DFT results

According to r²SCAN+U, BaTm2NiO5 [Immm] has a mean net atomic charge of Ba from Bader analysis of 1.54 e, a mean net atomic charge of Tm from Bader analysis of 2.15 e, a mean net atomic charge of Ni from Bader analysis of 1.25 e and a mean net atomic charge of O from Bader analysis of -1.42 e. According to DFT (r2SCAN), FeRh4CuAl2 [P4/mmm, tetragonal] has an average volume of iron atoms by Bader partitioning of 9.8 Å3, an average volume of rhodium atoms by Bader partitioning of 18.5 Å3, an average volume of copper atoms by Bader partitioning of 10.5 Å3 and an average volume of aluminum atoms by Bader partitioning of 5.4 Å3. At the r²SCAN+rVV10 level, Rb2LiCmCl6 [Fm-3m] shows a total magnetization of 7 μB per formula unit and a μ_0M_s of 0.29 T. At the r²SCAN+rVV10 level, tantalum pentafluoride [Cc, monoclinic] shows a formation energy per atom of -3.42 eV per atom. As measured, TaF5 (C2/m) has a formation enthalpy of -1903.7 kJ/mol (298 K).